{"compound": "molybdenum (Mo)", "space_group": "No. 229", "system": "ordered alloy formed by replacing 1 out of every 16 Mo atoms with Sc, neutral Mo₁₅Sc supercell, space group Pm-3m, uniaxial tension along [100], transverse stresses relaxed", "method": "r²SCAN", "transverse strain (along [010], at 1% tensile strain) [%]": -0.2, "transverse strain (along [010], at 2.5% tensile strain) [%]": -0.6, "transverse strain (along [010], at 5% tensile strain) [%]": -1.2, "transverse strain (along [010], at 7.5% tensile strain) [%]": -1.8, "transverse strain (along [010], at 10% tensile strain) [%]": -2.5, "transverse strain (along [010], at 12.5% tensile strain) [%]": -3.2}
{"compound": "CdS", "space_group": "P63mc", "system": "wurtzite structure, in tension along [2-1-10], other stresses relaxed", "method": "r²SCAN", "transverse strain (along [0001], at 1% tensile strain) [%]": -0.2, "transverse strain (along [0001], at 2.5% tensile strain) [%]": -0.6, "transverse strain (along [0001], at 5% tensile strain) [%]": -1.3, "transverse strain (along [0001], at 7.5% tensile strain) [%]": -2.0, "transverse strain (along [0001], at 10% tensile strain) [%]": -2.8, "transverse strain (along [0001], at 12.5% tensile strain) [%]": -3.7}
{"compound": "niobium disilicide (NbSi₂)", "space_group": "No. 180", "system": "C40-type, [0001] tensile loading, transverse and shear stresses relaxed", "method": "r²SCAN", "transverse strain (along [2-1-10], at 1% tensile strain) [%]": -0.2, "transverse strain (along [2-1-10], at 2.5% tensile strain) [%]": -0.5, "transverse strain (along [2-1-10], at 5% tensile strain) [%]": -0.9, "transverse strain (along [2-1-10], at 7.5% tensile strain) [%]": -1.4, "transverse strain (along [2-1-10], at 10% tensile strain) [%]": -1.7, "transverse strain (along [2-1-10], at 12.5% tensile strain) [%]": -2.0}
{"compound": "dipalladium silicide (Pd₂Si)", "space_group": "No. 189", "system": "Fe₂P-type, uniaxial tension along [101̄0], other stress components relaxed", "method": "r²SCAN", "remark": "past the first instability in r2SCAN", "transverse strain (perpendicular to the load and to [-12-10], at 50% tensile strain) [%]": -19.7, "transverse strain (perpendicular to the load and to [-12-10], at 52.5% tensile strain) [%]": -19.9, "transverse strain (perpendicular to the load and to [-12-10], at 55% tensile strain) [%]": -20.3}
{"compound": "boron nitride (BN)", "space_group": "No. 186", "system": "wurtzite, uniaxial tension along [0001], all other stress components relaxed", "method": "r²SCAN", "transverse strain (perpendicular to the load and to [2-1-10], at 1% tensile strain) [%]": 0.0, "transverse strain (perpendicular to the load and to [2-1-10], at 2.5% tensile strain) [%]": -0.1, "transverse strain (perpendicular to the load and to [2-1-10], at 5% tensile strain) [%]": -0.2, "transverse strain (perpendicular to the load and to [2-1-10], at 7.5% tensile strain) [%]": -0.4, "transverse strain (perpendicular to the load and to [2-1-10], at 8.8% tensile strain) [%]": -0.4, "transverse strain (perpendicular to the load and to [2-1-10], at 10% tensile strain) [%]": -0.5}
{"compound": "Ge", "space_group": "Fd-3m", "system": "ordered alloy with C on 1 of 16 Ge sites, neutral Ge15C cell of symmetry F-43m, in tension along [111], other stresses relaxed", "method": "r²SCAN", "transverse strain (along [1-10], at 15% tensile strain) [%]": -1.5, "transverse strain (along [1-10], at 17.5% tensile strain) [%]": -1.6, "transverse strain (along [1-10], at 20% tensile strain) [%]": -1.6}
{"compound": "boron monoarsenide (BAs)", "space_group": "No. 216", "system": "compressed along the [110] axis, cell otherwise free to relax", "method": "r²SCAN", "transverse strain (along [001], at 12% compressive strain) [%]": 2.6, "transverse strain (along [001], at 14% compressive strain) [%]": 2.7, "transverse strain (along [001], at 16% compressive strain) [%]": 2.8, "transverse strain (along [001], at 18% compressive strain) [%]": 2.8, "transverse strain (along [001], at 18.5% compressive strain) [%]": 2.6, "transverse strain (along [001], at 20% compressive strain) [%]": 2.9}
{"compound": "molybdenum monophosphide (MoP)", "space_group": "No. 187", "system": "WC-type, uniaxial tension along [0001], other stress components relaxed", "method": "r²SCAN", "transverse strain (along [2-1-10], at 15% tensile strain) [%]": -4.9}
{"compound": "elemental rhodium (Rh)", "space_group": "No. 225", "system": "under uniaxial tension along [221], all other stress components relaxed", "method": "r²SCAN", "remark": "past the first instability in r2SCAN", "transverse strain (along [1-10], at 8.8% tensile strain) [%]": -1.0, "transverse strain (along [1-10], at 10% tensile strain) [%]": -1.2, "transverse strain (along [1-10], at 11.2% tensile strain) [%]": -1.3, "transverse strain (along [1-10], at 12.5% tensile strain) [%]": -1.4}
{"compound": "Rh2Si", "space_group": "Pnma", "system": "Co2Si-type structure, axes b < a < c, in tension along [001], other stresses relaxed", "method": "r²SCAN", "transverse strain (along [100], at 15% tensile strain) [%]": -5.0, "transverse strain (along [100], at 17.5% tensile strain) [%]": -5.3, "transverse strain (along [100], at 20% tensile strain) [%]": -5.7, "transverse strain (along [100], at 22.5% tensile strain) [%]": -6.0}
{"compound": "elemental ruthenium (Ru)", "space_group": "No. 194", "system": "ordered alloy formed by replacing 1 out of every 16 Ru atoms with Be, neutral Ru₁₅Be supercell, space group P6̄m2, uniaxial tension along [0001], all other stress components relaxed", "method": "r²SCAN", "remark": "run without spin, though a magnetic state lies lower at the highest stress", "transverse strain (perpendicular to the load and to [2-1-10], at 1% tensile strain) [%]": -0.3, "transverse strain (perpendicular to the load and to [2-1-10], at 2.5% tensile strain) [%]": -0.6, "transverse strain (perpendicular to the load and to [2-1-10], at 5% tensile strain) [%]": -1.1, "transverse strain (perpendicular to the load and to [2-1-10], at 7.5% tensile strain) [%]": -1.5, "transverse strain (perpendicular to the load and to [2-1-10], at 10% tensile strain) [%]": -2.0, "transverse strain (perpendicular to the load and to [2-1-10], at 12.5% tensile strain) [%]": -2.5}
{"compound": "ZrB2", "space_group": "P6/mmm", "system": "AlB2-type structure, in tension along [2-1-10], other stresses relaxed", "method": "r²SCAN", "transverse strain (perpendicular to the load and to [0001], at 1% tensile strain) [%]": 0.0, "transverse strain (perpendicular to the load and to [0001], at 2.5% tensile strain) [%]": -0.1, "transverse strain (perpendicular to the load and to [0001], at 5% tensile strain) [%]": -0.2, "transverse strain (perpendicular to the load and to [0001], at 7.5% tensile strain) [%]": -0.2, "transverse strain (perpendicular to the load and to [0001], at 10% tensile strain) [%]": -0.2}
{"compound": "platinum monosilicide (PtSi)", "space_group": "No. 62", "system": "MnP-type, b < a < c, uniaxial tension along [010], all other stress components relaxed", "method": "r²SCAN", "remark": "in r2SCAN the structure is unstable, or nearly so, even before it's strained", "transverse strain (along [100], at 1% tensile strain) [%]": -0.3, "transverse strain (along [100], at 2.5% tensile strain) [%]": -0.7, "transverse strain (along [100], at 5% tensile strain) [%]": -1.3, "transverse strain (along [100], at 7.5% tensile strain) [%]": -1.7, "transverse strain (along [100], at 10% tensile strain) [%]": -2.0, "transverse strain (along [100], at 12.5% tensile strain) [%]": -2.1}
{"compound": "vanadium metal (V)", "space_group": "No. 229", "system": "under uniaxial tension along [111], all other stress components relaxed", "method": "r²SCAN", "remark": "past the first instability in r2SCAN", "transverse strain (along [1-10], at 42.5% tensile strain) [%]": -10.5}
{"compound": "Hf", "space_group": "P63/mmc", "system": "in tension along [2-1-10], other stresses relaxed", "method": "r²SCAN", "transverse strain (along [0001], at 1% tensile strain) [%]": -0.3, "transverse strain (along [0001], at 2.5% tensile strain) [%]": -0.6, "transverse strain (along [0001], at 5% tensile strain) [%]": -1.3, "transverse strain (along [0001], at 6.2% tensile strain) [%]": -1.7, "transverse strain (along [0001], at 6.9% tensile strain) [%]": -1.9, "transverse strain (along [0001], at 7.5% tensile strain) [%]": -2.2}
{"compound": "niobium trialuminide (NbAl₃)", "space_group": "No. 139", "system": "D0_22, constant P = −2 GPa, tension ∥ [001], other stress components relaxed, stress and strain relative to the hydrostatic reference", "method": "r²SCAN", "transverse strain (perpendicular to the load and to [100], at 1% tensile strain) [%]": -0.1, "transverse strain (perpendicular to the load and to [100], at 2.5% tensile strain) [%]": -0.3, "transverse strain (perpendicular to the load and to [100], at 5% tensile strain) [%]": -0.5, "transverse strain (perpendicular to the load and to [100], at 7.5% tensile strain) [%]": -0.7, "transverse strain (perpendicular to the load and to [100], at 10% tensile strain) [%]": -0.8, "transverse strain (perpendicular to the load and to [100], at 12.5% tensile strain) [%]": -0.9}